| Crystal | Case | Functional | Remark | F 1s core-level shift with respect to W-bound F in gaseous WF6 [eV] |
|---|---|---|---|---|
| amorphous Al2O3 with 7.2 F per nm² | F atom (bonded to W; one of 3 alike) of intact adsorbed WF6, coverage 0.90 per nm² | PBEsol ΔSCF on r²SCAN+rVV10 geometries | not checked against measurements; one small patch, and a learned potential made the glass; the surface is metastable, as it has a lower form; a bond of the surface opens; less sure, as electrons probably drifted into a level that the hole pulls down | -1.01 |